compound  space group  system  functional  remark  result
NbV4Pt5  P4/mmm  (110) surface, 7.6 Å film  HSE06  -  computed bandgap energy 0.00 eV
Ga5Al3N6As2  P3m1  -  r2SCAN  -  near-Fermi-level density of states (DOS, window half-width ≈ 0.4 eV) 0.089 states/eV per atom
TiRh8  I4/mmm  (110) surface, 5.7 Å film  N12  -  near-Fermi-level density of states (DOS, window half-width ≈ 0.2 eV) 1.511 states/eV per atom
(110)-oriented PtGeS surface  Pca2_1  8.3-Å-thick slab  PBEsol  -  surface energy σ 1.55 J/m2
TiPt6Ga  P4/mmm  neutral Pt vacancy (next to 8 Pt and 4 Ti), 32-atom cell  r2SCAN+SOC  -  near-Fermi-level density of states (DOS, window half-width ≈ 0.4 eV) 0.470 states/eV per atom
ordered Hf0.5Ti0.5Te0.5SSe0.5  P1  -  r2SCAN+D3(BJ)  -  V/N 24.1 Å³/atom
(100)-oriented YScCr2O8 surface  I-4m2  3.5-Å-thick slab  PBEsol  -  magnetic moment 0.17 μB per atom
Mo2Al2B7C  P1  middle dopant–dopant configuration  r2SCAN+SOC  doubtful: it includes the strain energy of another functional's geometry  binding energy Eb of the defect pair (negative for attraction) -0.035 eV